r²SCAN run on Mo in Im-3m, Cu-O pair (Cu on Mo's site and interstitial O), 108-site supercell, 2.66 Å apart, sharing no host neighbours, O beside 5 Mo finished: relaxation volume change ΔV_rel on pairing = 0.8 Å³, largest displacement among the host lattice atoms = 0.34 Å, net Bader charge of copper = -0.33 e, minimum Cu-Mo distance = 2.62 Å, distance of the copper atom from its nominal lattice position = 0.20 Å, net Bader charge of oxygen = -1.25 e